Simulation summary

1. ZrNbGa [I4/mmm], Zn substituting for Ga, 1 in 10: PBEsol energy of substitution 1.14 eV
2. BaNiO3 [No. 186], Rb_Ba defect, 1-in-6 replacement: PET-MAD-S 1.6+D3(BJ) (machine-learned potential) (remark: doubtful) energy of substitution 4.34 eV
3. MgAg2AsS4 [I-4], Cd substituting for Ag (site 2 of 2), 1 in 8: PBEsol energy of substitution -0.92 eV
4. Mg2ZnBN3 [P63/mmc], Al substituting for Zn, 1 in 6: r2SCAN energy of substitution -0.50 eV
5. HfZr3WC5 [No. 160], Ta_Hf defect, 1-in-4 replacement: r2SCAN (remark: doubtful: the cells may differ in a second way, such as a distortion that only some of them made, so their differences needn't come from the stated change) energy of substitution 0.60 eV
6. In3Al4P6As [No. 8], Ge_Al defect (site 3 of 4), 1-in-12 replacement: HSE06 (remark: doubtful) energy of substitution 2.37 eV
7. Zr3SSe3Te2 [No. 156], As_Te defect (site 1 of 2), 1-in-8 replacement: r2SCAN+SOC (remark: doubtful: it includes the strain energy of another functional's geometry) energy of substitution 1.06 eV
8. Sr2CuNi3Sb4 [C222], Ag substituting for Ni (5-fold site), 1 in 9: PBEsol energy of substitution 0.57 eV